DFT results

Crystal  Functional  Remark  Result
reaction Al(CH3)3* + RuCl4* → Al(CH3)3Cl* + RuCl3* on the Al-terminated RuAl(100) surface  harmonic transition-state theory on rev-vdW-DF2  this method missed its lab check on barriers; an adsorbate has partly split; a bond is so stretched that an adsorbate may be little more than its pieces; close to its periodic image, so may depend on the cell's size; further bonds break past the saddle  log10 of the reverse rate constant in s⁻¹ at 300 °C, per site at unit coverages 4.5
SiF$_{3}$I* dissociation into SiF$_{3}$* and I* on the Si-terminated C49-TiSi$_{2}$(021) surface (a < c < b)  harmonic transition-state theory on RPBE//rev-vdW-DF2  -  log10 of the reverse rate constant in s⁻¹ at 300 °C, per site at unit coverages -1.2; log10 of the reactive sticking coefficient at 300 °C -10.8
*SiBrI → *SiBr + *I on t-MoSi$_{2}$(112) (tetragonal phase, Si-terminated)  harmonic transition-state theory on r²SCAN+rVV10//rev-vdW-DF2  the same calculation in rev-vdW-DF2 missed its lab check on barriers; the surface itself rearranges  log10 of the reverse rate constant in s⁻¹ at 300 °C, per site at unit coverages 8.1
the reaction Ti(CH3CH(CH2)CH3)Br3* → TiBr3* + CH3CH(CH2)CH3* on Al-terminated γ-TiAl(110)  harmonic transition-state theory on RPBE//rev-vdW-DF2  may include the slab's own magnetism  log10 of the reverse rate constant in s⁻¹ at 300 °C, per site at unit coverages 7.0